{"compound": "ZnHgS2", "space_group": "I-42d, tetragonal", "system": "Ga_Zn, substituted fraction x = 1/8", "method": "r²SCAN+rVV10", "ΔE_sub [eV]": 0.9}
{"compound": "Ir3Ca5O12", "space_group": "P-62m, hexagonal", "system": "In_Ir, substituted fraction x = 1/6", "method": "HSE06", "ΔE_sub [eV]": -0.6}
{"compound": "Al4As3Sb", "space_group": "I-42m, tetragonal", "system": "Bi_Sb, substituted fraction x = 1/4", "method": "r²SCAN", "ΔE_sub [eV]": 0.6}
{"compound": "Sc5ZrRh6", "space_group": "C2/m", "system": "Pd substituting for Rh (next to 6 Sc and 2 Zr), 1 in 18", "method": "HSE06", "remark": "doubtful", "ΔE_sub [eV]": 0.6}
{"compound": "alpha-V2Zn3O8", "system": "Nb_V, substituted fraction x = 1/4", "method": "HSE06", "ΔE_sub [eV]": -0.7}
{"compound": "AlRu2Nb", "space_group": "Fm-3m, cubic", "system": "vanadium incorporated on the ruthenium sublattice, substituted fraction x = 1/16", "method": "rVV10", "remark": "doubtful: it includes the strain energy of another functional's geometry", "ΔE_sub [eV]": 1.3}
{"compound": "β-MoSi2", "space_group": "P6_222, hexagonal", "system": "Re_Si, substituted fraction x = 1/18", "method": "r²SCAN", "ΔE_sub [eV]": 3.2}
{"compound": "Mo3S3I", "space_group": "R-3, rhombohedral", "system": "Te_I, substituted fraction x = 1/4", "method": "r²SCAN+SOC", "ΔE_sub [eV]": 0.7}
{"compound": "W3Ta4", "space_group": "R-3m, rhombohedral", "system": "Hf_Ta (next to 4 Ta and 4 W), substituted fraction x = 1/16", "method": "PBEsol", "ΔE_sub [eV]": 0.6}
{"compound": "Pd3Pt4Mn", "space_group": "C2/m, monoclinic", "system": "Fe_Pd (next to 4 Mn and 8 Pt), substituted fraction x = 1/12", "method": "SevenNet-0 (machine-learned potential)", "ΔE_sub [eV]": 0.4}
{"compound": "chalcopyrite AgInSe2", "space_group": "I-42d", "system": "Lu substituting for Ag, 1 in 8", "method": "HSE06", "remark": "doubtful: it includes the strain energy of another functional's geometry", "ΔE_sub [eV]": -0.8}
{"compound": "Ti4AuZn", "space_group": "P4/mmm", "system": "W substituting for Ti (next to 8 Ti and 4 Zn), 1 in 16", "method": "N12", "ΔE_sub [eV]": 1.1}